Calculated properties

Zn2Ga2Co3 [R-3m, #166]
functional: DFT-r2SCAN
mean atomic volume: 12.7 Å³/atom

TlAg4Sc5 [P4/mmm, #123]
functional: DFT (LDA)
remark: doubtful: the average over energy may be far from the value at the Fermi level itself, and can even change the other way
DOS near E_F (about ±0.2 eV): 0.918 states/eV per atom